Simulation summary

Compound, Symmetry, Case, Functional, Remark, Work function Φ [eV]
TiMnO4, I-4m2, "(100) surface, 5.6 Å film", PBEsol, -, 5.69
WCo2Ni, -, "film with its surfaces parallel to the (100) planes, about 9 Å thick ({110} on the underlying tetragonal axes), with Fe for the outermost Co", PBEsol, -, 4.90
ScAuZnIn, F-43m, "(110) surface, 11.7 Å film", MVS, -, 4.33
ScHf3Pt2, Pmc21, "(110) face, 7.9 Å film", r2SCAN+SOC, -, 3.33
Ca2Ni2Ge, -, "film with its surfaces parallel to the (100) planes, about 9 Å thick (on the ordered crystal's own axes), with Li for the outermost Ca", HSE03, -, 3.36
CaNbB4, P6/mmm, "(11-20) face, 4.6 Å film", LDA, -, 3.59
Sc3SiSe, P21/m, "(100) surface, 14.9 Å film", PBEsol, -, 3.14
RuCo2Al3, P4/mmm, "(110) face, 6.1 Å film", HSE12, "doubtful: the cells may be in different spin or electronic states, so their differences needn't come from the stated change", 4.73
VCr5, Cmmm, "(010) face, 6.0 Å film", vdW-DF3-opt1, -, 5.08
Y3Pt2AuZn3, P-62m, "(10-10) face, 6.3 Å film", r²SCAN, -, 3.26
HfTaAg, P4/nmm, "(101) surface, 12.8 Å film", HSE06, -, 3.95
TaIr, I41/amd, "(001) face, 10.4 Å film", mBEEF, -, 4.47